ScTi2O5 [Cmcm] by DFT-r2SCAN → formation energy per atom -3.45 eV/atom
Bi3Tb4Te [I4/mmm, #139] by r2SCAN+rVV10 → formation energy per atom -1.29 eV/atom
(1-11)-oriented ZnCu2SiTeS3 surface [P1, #1] by HSE06, as a correction to r2SCAN+rVV10 → ionization energy I from DFT-HSE06 6.01 eV, hybrid-functional (HSE06) electron affinity at the most stable facet 3.58 eV
GaPt3Sc4 [R-3m, #166], temperature: 1500, phases: crystal by DFT-r2SCAN → DFT-MD volume of the crystalline solid at 1500 K 19.22 Å^3/atom
ZnAlON [P3m1] by DFT-HSE06 → formation energy per atom -1.57 eV/atom
Ca4Zr4Ge7O25(CO3) [P1], no spin by DFT-r2SCAN → formation energy per atom -2.62 eV/atom
MgHg2Se2S [Cmc21], interstitial Li by r2SCAN+rVV10 → ΔV on adding one Li atom 14.4 Å^3, M_tot(host cell + one Li atom) − M_tot(host cell) 0.00 μ_B
(111)-oriented NiLaBN surface [P4/nmm, #129], non-spin-polarized by DFT-r2SCAN → work function 2.50 eV
NaKSe [Pnma, #62] by DFT-HSE06 → calculated Eg^dir 3.11 eV
Y2SbSe [R-3m, #166] by r2SCAN+rVV10 → ρ 5.92 g/cm^3, formation energy ΔEcp relative to the most competing phases 7 meV/atom, cohesive energy per atom 5.28 eV/atom, density of states at the Fermi energy 0.37 per eV per atom
MgCd3(CO3)4 [R-3], (01-12) surface by r2SCAN+rVV10 → E_surf 0.89 J/m2
Zr5CuIn3 [P-62m] by DFT-PBEsol → modulus of rigidity (G) 47 GPa, Young's modulus of elasticity 123 GPa